Computed values

At the r2SCAN meta-GGA level, polar o-HfO2 co-doped on the cation sublattice with Ca (6.25%) and Nb (12.5%) (zero stress, single Hf26Nb4Ca2O64 SQS cell, homogeneous polarization switching with polar and spacer layers interchanged) (remark: not checked against measurements; another path to the same state is lower) shows a polarisation switching barrier of 41.0 meV per formula unit.
According to r2SCAN+rVV10, vacancy-compensated Gd-doped Pca2₁ HfO2, Gd on 6.25% of cation sites and vacancies on 1.56% of O sites ((111)-oriented film at -3% epitaxial strain, biaxial, one Hf30Gd2O63 special quasirandom structure, uniform switching through the t-phase) (remark: not checked against measurements) has a polarisation switching barrier of 47.1 meV per formula unit, a ΔE between final and initial polarization states, E_final − E_initial, with dopants kept on their original sites of 29.4 meV per formula unit, a switched charge density along c divided by two (Ps) of 52.6 μC/cm² and a spontaneous polarization in the film thickness direction of 31.7 μC/cm².
At the r2SCAN meta-GGA level, wurtzite GaN with 4.17% Zn and 4.17% Ge on the cation sublattice (zero stress, single Ga44Zn2Ge2N48 SQS, lowest-energy unconstrained switching path found, 48 f.u. reversed) (remark: not checked against measurements) shows a polarisation switching barrier of 115.2 meV per formula unit.
According to DFT (PBEsol), nitrogen-doped polar orthorhombic Hf0.5Zr0.5O2 (space group Pca2_1), N on 3.12% of anion sites, compensating V_O on 1.56% of O sites ((001) film, 0% biaxial strain, one Hf16Zr16O61N2 SQS, lowest-barrier unconstrained switching path found, 32 f.u.) (remark: not checked against measurements; the path passes a structure below both polar states) has a polarisation switching barrier of 39.1 meV per formula unit.